Simulation summary

## Mo in Im-3m, #229, isolated 0.63 nm thick (100) slab, 4-atomic-layer slab, ordered N adsorption on the top side at a coverage of 10.1 × 10¹⁴ atoms/cm²
DFT-r2SCAN results
remark: magnetic here, unlike the bulk, perhaps spuriously; functionals differ widely on its moments
maximum atomic magnetic moment: 1.11 μB
minimum local magnetic moment (negative if antiparallel to the largest): -0.46 μB
signed sum of atomic magnetic moments in the 5-atom cell: 0.70 μB

## Rh in Fm-3m, #225, isolated 0.66 nm thick (111) slab, 3-atomic-layer slab, ordered H adsorption on the top side at a coverage of 8 × 10¹⁴ atoms/cm²
DFT-r2SCAN results
remark: magnetic here, unlike the bulk, perhaps spuriously; functionals differ widely on its moments
maximum atomic magnetic moment: 0.65 μB
minimum local magnetic moment (negative if antiparallel to the largest): 0.00 μB
signed sum of atomic magnetic moments in the 7-atom cell: 3.13 μB